r2SCAN+rVV10 predicts that NiFe2Mn2 (I4mm, no. 107) has a DOS within ~0.2 eV of EF of 0.587 states/eV per atom, a DOS spin polarization near EF of -52.15 % and a largest on-site spin moment of 3.853 μB. PBEsol gives NbFr2SeCl5 (I4mm, no. 107) a static k value of 7. PBEsol gives NiZn5O6 (C2/m, no. 12) (+4.5% [100]/[010] shear strain) (remark: without LO-TO splitting) a highest phonon wavenumber at q = 0 (without LO–TO splitting) of 501 cm⁻¹. SevenNet-0 (machine-learned potential) predicts that Ca5MgS6 (C2/m) has a G_Hill of 30.16 GPa, a Hill-averaged Young's modulus of 77.80 GPa, a VRH Poisson's ratio of 0.290, a polycrystalline longitudinal sound velocity of 6.297 km s⁻¹, a polycrystalline shear wave velocity of 3.425 km s⁻¹ and a ΘD (elastic) of 403.3 K. HSE12 gives NiBa2SbO6 (Fm-3m, no. 225) a theoretical bandgap of 0.0 eV. PBEsol+D3(BJ) predicts that Cu2TeBr6 (R-3, no. 148) has an E_form of -0.5 eV atom⁻¹. PBEsol predicts that Al5N2P3 (R3m, no. 160) has a bulk elastic modulus of 107 GPa. PBEsol predicts that Au3Pt (I4/mmm) has an atomic volume of 16 Å3/atom.